Calculated properties

monoclinic Li3O8P2W (C2/m, monoclinic)
functional: DFT-HSE06
max abs(m) in W atomic spheres: 1.53 μB

monoclinic Cl3CoLi (P21/m, monoclinic)
functional: DFT-HSE06
max abs(m) in Co atomic spheres: 2.59 μB

RbBa4F10 (I4/mmm)
functional: DFT-HSE06
max abs(m) in F atomic spheres: 0.26 μB

trigonal Br6MoRbTl (P-31c, trigonal)
functional: DFT-HSE06
max abs(m) in Mo atomic spheres: 2.10 μB
max abs(m) in Tl atomic spheres: 0.21 μB

InW4Se8 (F-43m)
functional: DFT-HSE06
max abs(m) in W atomic spheres: 0.18 μB

rhombohedral AgBi2O6Pd (R3, rhombohedral)
functional: DFT-HSE06
max abs(m) in O atomic spheres: 0.17 μB

monoclinic Al2Br8Co (C2/m, monoclinic)
functional: DFT-HSE06
max abs(m) in Co atomic spheres: 2.68 μB

triclinic Co5MgO28P8 (P-1, triclinic)
functional: DFT-HSE06
max abs(m) in Co atomic spheres: 3.00 μB
max abs(m) in O atomic spheres: 0.20 μB